Crystal & Space group & Functional & Result \\
\hline
FeSc$_{2}$PuO$_{8}$ & #65 & r²SCAN+U & 5f-projected electron count per Pu site in the occupied bands 4.7; centroid of the occupied Pu 5f PDOS (E$_{VBM}$ = 0) -2.25 eV; 2p-projected electron count per O site in the occupied bands 4.7; centroid of the occupied O 2p PDOS (E$_{VBM}$ = 0) -2.26 eV \\
MgFeGe & #129 & r²SCAN & 3d-projected electron count per Fe site in the occupied bands 6.8; centroid of the occupied Fe 3d PDOS (E$_{F}$ = 0) -2.72 eV; 4s-projected electron count per Ge site in the occupied bands 1.6; centroid of the occupied Ge 4s PDOS (E$_{F}$ = 0) -9.04 eV; 4p-projected electron count per Ge site in the occupied bands 3.9; centroid of the occupied Ge 4p PDOS (E$_{F}$ = 0) -3.14 eV \\
CaNi$_{2}$Cu$_{4}$ & #139 & r²SCAN & 3d-projected electron count per Ni site in the occupied bands 9.0; centroid of the occupied Ni 3d PDOS (E$_{F}$ = 0) -1.45 eV; 3d-projected electron count per Cu site in the occupied bands 9.8; centroid of the occupied Cu 3d PDOS (E$_{F}$ = 0) -3.01 eV \\
NiSbP & #14 & r²SCAN & 3d-projected electron count per Ni site in the occupied bands 8.8; centroid of the occupied Ni 3d PDOS (E$_{F}$ = 0) -2.94 eV; 5s-projected electron count per Sb site in the occupied bands 1.7; centroid of the occupied Sb 5s PDOS (E$_{F}$ = 0) -9.61 eV; 5p-projected electron count per Sb site in the occupied bands 3.2; centroid of the occupied Sb 5p PDOS (E$_{F}$ = 0) -3.86 eV \\